Calculations on a neutral tungsten vacancy in MoWSi₄ (No. 11) (24-atom supercell, elemental reference states) with r²SCAN yield a defect formation enthalpy ΔHf of 3.49 eV.
With r²SCAN, we obtain for VNbO4 (Cmmm) an electronic density of states near the Fermi level (within about 0.4 eV) of 0.417 states/eV per atom, a spin polarization around the Fermi energy of 84.43 % and a highest spin moment of any atom of 1.340 μ_B.
With PBEsol, we obtain for a sheet of InBr an IP of 4.98 eV.
With HSE03, we obtain for a neutral silicon antisite on the tin site in SnSi₄C₅ (No. 156) (supercell of 40 atoms) a computed largest energy gap near the Fermi level of 1.590 eV and a computed energy gap between occupied and unoccupied states of 1.590 eV.
With MACE-MPA-0 (machine-learned potential), we obtain for phosphorus substituting for sulfur in MnS (No. 166) (1/14 substitution) an energy of substitution of 0.62 eV.
Calculations on C substituting for N (next to 3 Ge and 1 Zr) in Zr3Ge3N8 (R-3m) (1 in 16) with MACE-MPA-0 (machine-learned potential) yield an energy of substitution of 2.10 eV.
With PBE+D3(BJ), we obtain for a neutral Li interstitial in InGa3Se2S2 (P3m1) (32-atom cell) a maximum host-atom displacement Δr_max of 0.262 angstrom.
With r²SCAN, we obtain for a (010)-oriented surface of PdPtGeSi (No. 11) (d_slab = 7.2 Å) a work function Φ of 4.77 eV.
Calculations on a neutral C interstitial in MgY (P-6m2) (24-atom cell, Mg-rich) with MS2 (remark: doubtful: it includes the strain energy of another functional's geometry) yield a defect formation enthalpy ΔHf of -0.72 eV.
Calculations on the (100) surface of rutile GeO2 (P42/mnm) (8.9 Å film) with HSE03 yield an IP of 9.63 eV.
With r2SCAN+rVV10, we obtain for a neutral W vacancy (site 3 of 3) in NbW3Se8 (Pmm2) (24-atom cell) an average outward relaxation of the first-neighbor shell around the defect of 0.053 angstrom and a maximum host-atom displacement Δr_max of 0.158 angstrom.
Calculations on a (11-20)-oriented surface of Zn₃BeS₃Se (No. 160) (d_slab = 9.4 Å) with PBE+D3(BJ) yield an IP of 5.87 eV.